First-principles data

| compound | symmetry | functional | total-energy difference E − E(ordered P4322) [meV atom⁻¹] |
|---|---|---|---|
| zinc-blende SiGe | F-43m | PET-OMat-S (machine-learned potential) | 6.342 |